First-principles data

When RbI (P63/mmc) is calculated with r2SCAN meta-GGA, the net moment is 0.00 μB per atom.
When PbAgLi2 (F-43m) is calculated with DFT (PBE), the net moment is 0.00 μB per atom.
We ran r2SCAN meta-GGA on Ru2Ba2O7 (C2) and found that its net moment is 0.00 μB per atom.
We ran r2SCAN+rVV10 on SrLa2Se4 (I-42d) and found that its net moment is 0.00 μB per atom.
We ran r2SCAN meta-GGA on RhRuMnP (P4/nmm) and found that its net moment is 1.25 μB per atom.
When CuPdO2 (Pmmm) is calculated with DFT (PBE), the net moment is 0.00 μB per atom.
We ran r2SCAN meta-GGA on Lu2O2S (P-3m1) and found that its net moment is 0.00 μB per atom.
When ThLi2O3 (Cmmm) is calculated with r2SCAN meta-GGA, the net moment is 0.00 μB per atom.
We ran r2SCAN+U on CoBiBa2O6 (I4/mmm) and found that its net moment is 0.00 μB per atom.
When β-MoFeO4 is calculated with r2SCAN+U, the net moment is 0.00 μB per atom.
When TiFeLiO4 (Imma) is calculated with r2SCAN meta-GGA, the net moment is 0.00 μB per atom. As measured, TiFeLiO4 (spinel, Fd-3m) has a saturation moment per atom of 0.011 μB (not the sample quenched from 1000 C).
We ran r2SCAN meta-GGA on Ir2ScCa2 (Immm) and found that its net moment is 0.00 μB per atom.